Within DFT-r2SCAN, the (101̄0) surface of hexagonal TaNb₂Ga₂C₂ (P6₃/mmc, no. 194) is found to have a vacuum work function of 3.9 eV.
The (221) surface of L12 Cu₃Au (Pm3̄m, no. 221) was studied in DFT-r2SCAN, where its vacuum work function equals 4.7 eV.
Within DFT-r2SCAN, the (010) surface of orthorhombic LaReBeB₃ (Cmmm, no. 65) is found to have a vacuum work function of 2.3 eV.
The (0001) surface of hexagonal Re₂Pt₂N (P6₃/mmc, no. 194) was studied in DFT-r2SCAN, where its vacuum work function equals 5.8 eV.
Within DFT-r2SCAN, the (331) surface of cubic CoGe₂ (Fm3̄m, no. 225) (without spin polarization) is found to have a vacuum work function of 4.7 eV.
The (001) surface of orthorhombic HgSnBi₂ (Pmmn, no. 59) was studied in r2SCAN+rVV10, where its vacuum work function equals 4.3 eV.
Within DFT-r2SCAN, the (131) surface of monoclinic Tb₄Zr₂N₅ (C2/m, no. 12) is found to have a vacuum work function of 2.2 eV.
Within DFT-r2SCAN, the (112̄1) surface of hexagonal KPt₃Ga₂ (P6/mmm, no. 191) is found to have a vacuum work function of 3.9 eV.
Within DFT-r2SCAN, the (211) surface of tetragonal Ni₈Si (I4/mmm, no. 139) is found to have a vacuum work function of 4.4 eV.
The (210) surface of cubic ScNi₂ (Fd3̄m, no. 227) (without spin polarization) was studied in DFT-r2SCAN, where its vacuum work function equals 3.8 eV.
Within DFT-r2SCAN, the (011̄2) surface of trigonal CsY₂Si₂Te₂ (P3̄m1, no. 164) is found to have a vacuum work function of 3.3 eV.
The (111) surface of orthorhombic YThSi₂ (Pmma, no. 51) was studied in DFT-r2SCAN, where its vacuum work function equals 3.4 eV.
The (001) surface of orthorhombic Ta₃Ga₂Si₄ (Fddd, no. 70) was studied in DFT-r2SCAN, where its vacuum work function equals 4.0 eV.
Within DFT-r2SCAN, the (021) surface of monoclinic VRu₂Ir₂ (C2/c, no. 15) is found to have a vacuum work function of 5.0 eV.
Within DFT-r2SCAN, the (010) surface of orthorhombic Mg₂Zn (Ibam, no. 72) is found to have a vacuum work function of 3.6 eV.
The (131) surface of La3GeTe2 (C2/m) was studied in r2SCAN+rVV10, where its vacuum work function equals 3.0 eV.
Within DFT-r2SCAN, the (001) surface of orthorhombic MgRhSn₂ (Pnma, no. 62) is found to have a vacuum work function of 4.0 eV.
The (151) surface of orthorhombic Ni₅Pd (Cmmm, no. 65) was studied in DFT-r2SCAN, where its vacuum work function equals 4.6 eV.
Within DFT-r2SCAN, the (100) surface of orthorhombic TaPt₂ (Pnma, no. 62) is found to have a vacuum work function of 4.6 eV.
Within DFT-r2SCAN, the (011) surface of ThMnB2 (Pnma) is found to have a vacuum work function of 2.6 eV.
The (110) surface of tetragonal V₂CuGa₄ (P4/mbm, no. 127) was studied in DFT-r2SCAN, where its vacuum work function equals 4.0 eV.
The (11-26) surface of Y3Ag2Al7 (R-3m) was studied in DFT-r2SCAN, where its vacuum work function equals 3.8 eV.
Within DFT-r2SCAN, the (010) surface of orthorhombic HfZr₂N (Cmc2₁, no. 36) is found to have a vacuum work function of 3.4 eV.
Within DFT-r2SCAN, the (010) surface of Hf2TaC3 (Immm) is found to have a vacuum work function of 3.5 eV.